DFT results

Formula & System & Theory & Remark & Principal value of A(⁶⁹Ga) closest to zero [MHz] & ⁶⁹Ga principal hyperfine coupling constant (second largest in magnitude) [MHz] & Principal value of A(⁶⁹Ga) with the greatest magnitude [MHz] \\
\hline
GaN & Co_i, charge +2, spin 3/2, about C3v symmetry, nucleus: Ga with 4 N at 1.93 to 2.00 Å, 4.04 Å from the atom with the most spin, mean of 3 alike & HSE06 & the isotropic part lacks core polarization & 4.10 & 4.36 & 7.07 \\